Calculated properties

[r²SCAN] AgPdTeO6 in P-31c: states at the Fermi level = 0.32 per eV per atom
[r²SCAN] Ti3Nb in #38: electrons per atom (filled shells, Ti 3d) = 2.9, band centre from the Fermi level (filled shells, Ti 3d) = -1.16 eV, electrons per atom (filled shells, Nb 4d) = 4.4, band centre from the Fermi level (filled shells, Nb 4d) = -1.68 eV
[HSE] ordered HgTe0.5S0.5 in #160: calculated band gap = 0.00 eV
[r²SCAN] LiSrMgAu2 in I-4m2: mean Bader charge (Li) = 0.86 e, mean Bader charge (Sr) = 1.41 e, mean Bader charge (Mg) = 1.42 e, mean Bader charge (Au) = -1.84 e